Crystal, Space group, Functional, D(E_F) [per eV per atom]
Fe2CoZnN, P4/mmm, r²SCAN, 0.54
CaGa4, C2/m, r²SCAN, 0.15